Q: What does DD-PBE0 on HSE06 geometries give for a complex of a magnesium-for-aluminum substitution and a silicon-for-aluminum substitution in theta-Al$_{2}$O$_{3}$ (-1 charge state, spin-1/2, at Al sites with 4 and 6 O neighbors at average distances of 1.77 and 1.93 Å respectively, near-C1 symmetry) (remark: this charge is never the stable one)?
A: The total aluminum spin population is 0.21 electrons, the total magnesium spin population is 0.00 electrons, the total oxygen spin population is 0.41 electrons and the total silicon spin population is 0.38 electrons.

Q: What does PBEsol on HSE06 geometries give for a complex of a germanium-for-aluminum substitution and a silicon-for-aluminum substitution in 2H-AlN (q = +1, S = 1/2, approximate Cs symmetry) (remark: this charge is never the stable one)?
A: The total aluminum spin population is 0.13 electrons, the total germanium spin population is 0.28 electrons, the total nitrogen spin population is 0.57 electrons and the total silicon spin population is 0.03 electrons.

Q: What does HSE06 give for a complex of an aluminum-for-hafnium substitution and a tantalum-for-hafnium substitution in ferroelectric orthorhombic HfO$_{2}$ (charge state -1, total spin 1/2, approximate point group C1) (remark: the electron may be partly the host's own)?
A: The total aluminum spin population is 0.00 electrons, the total hafnium spin population is 0.06 electrons, the total oxygen spin population is 0.23 electrons and the total tantalum spin population is 0.71 electrons.

Q: What does PBEsol on HSE06 geometries give for a complex of an aluminum-for-silicon substitution and a vacant carbon site in beta-SiC (3C polytype, charge state 0, S = 1/2, approximately Cs symmetry) (remark: another electronic state than HSE06's)?
A: The total aluminum spin population is 0.00 electrons, the total carbon spin population is 0.26 electrons and the total silicon spin population is 0.74 electrons.

Q: What does HSE06 give for a complex of an aluminum-for-silicon substitution and a magnesium-for-silicon substitution in beta-Si$_{3}$N$_{4}$ (charge state 0, total spin 1/2, approximate point group C1)?
A: The total aluminum spin population is 0.00 electrons, the total magnesium spin population is 0.00 electrons, the total nitrogen spin population is 1.01 electrons and the total silicon spin population is -0.01 electrons.

Task: estimate the HSE06 result for a complex of an aluminum-for-zirconium substitution and a hydrogen interstitial in monoclinic ZrO$_{2}$ (charge state +1, total spin 1/2, approximate point group C1) (remark: a lower, rearranged state exists).
Answer: total aluminum spin population 0.00 electrons, total hydrogen spin population 0.00 electrons, total oxygen spin population 1.04 electrons and total zirconium spin population -0.04 electrons

Task: estimate the DD-PBE0 on HSE06 geometries result for a complex of an aluminum-for-yttrium substitution and a vacant oxygen site in bixbyite Y$_{2}$O$_{3}$ (q = +1, S = 1/2, 6-fold coordinated Y site with a mean O–Y distance of 2.28 Å, approximate C1 symmetry).
Answer: total aluminum spin population 0.03 electrons, total oxygen spin population 0.30 electrons and total yttrium spin population 0.67 electrons

Task: estimate the PBEsol on HSE06 geometries result for a complex of an aluminum-for-silicon substitution and silicon on the hafnium site in Hf1 O4 Si1 (I4$_{1}$/amd, no. 141) (charge state -2, total spin 1/2, approximate point group C1).
Answer: total aluminum spin population 0.00 electrons, total hafnium spin population 0.02 electrons, total oxygen spin population 0.37 electrons and total silicon spin population 0.61 electrons

Task: estimate the r²SCAN on HSE06 geometries result for a complex of an aluminum-for-silicon substitution and a boron-for-silicon substitution in sinoite (Si$_{2}$N$_{2}$O) (charge state -1, total spin 1/2, approximate point group C1).
Answer: total aluminum spin population 0.00 electrons, total boron spin population -0.01 electrons, total nitrogen spin population 0.92 electrons, total oxygen spin population 0.09 electrons and total silicon spin population 0.01 electrons

Task: estimate the r²SCAN on HSE06 geometries result for a complex of an aluminum-for-silicon substitution and a hafnium-for-silicon substitution in α-quartz SiO$_{2}$ (charge state 0, total spin 1/2, approximate point group C1) (remark: HSE06, which gave the structure, may spread the hole too far).
Answer: total aluminum spin population -0.01 electrons, total hafnium spin population -0.01 electrons, total oxygen spin population 1.02 electrons and total silicon spin population 0.00 electrons

Q: What does DD-PBE0 on HSE06 geometries give for a complex of an aluminum-for-hafnium substitution and a nitrogen-for-oxygen substitution in ordered Hf$_{0.5}$Zr$_{0.5}$O$_{2}$ (Pc, no. 7) (polar orthorhombic phase, alternating Hf/Zr (001) layers, charge state -1, S = 1/2, O site coordinated by 2 Hf and 1 Zr (average distance 2.11 Å), approximately C1 symmetry) (remark: this charge is never the stable one)?
A: The total aluminum spin population is 0.00 electrons, the total hafnium spin population is 0.00 electrons, the total nitrogen spin population is 0.86 electrons, the total oxygen spin population is 0.15 electrons and the total zirconium spin population is -0.01 electrons.

Q: What does DD-PBE0 on HSE06 geometries give for a complex of an aluminum-for-lanthanum substitution and a vacant oxygen site in A-type La$_{2}$O$_{3}$ (q = -2, S = 1, 4-coordinate O site, mean O–La distance 2.39 Å, near-C1 symmetry) (remark: the ground state is unsure; probably depends on the cell's size)?
A: The total aluminum spin population is 0.01 electrons, the total lanthanum spin population is 1.14 electrons and the total oxygen spin population is 0.85 electrons.